Calculations on a surface Al atom (bonded to 3 F, and to Cl of the adsorbate; 0.4 Å above the adsorbate-free surface's top heavy atom) beside reacted HfCl4 (split into Cl3Hf (on F) and Cl (on Al)) on fluorinated α-Al2O3(1-102) (terminal F 8.2 per nm², bridging F 8.2 per nm²) (coverage = 0.82/nm2) with r2SCAN ΔSCF on r2SCAN+rVV10 geometries (remark: its lab check passed, but had no case like this; the surface is metastable, as it has a lower form; its calibration, in a metal, may not carry over; other products may be lower) yield an Al 2p3/2 BE (vs. E_vac of the adsorbate-free surface, one-point calibration to experiment) of 84.85 eV.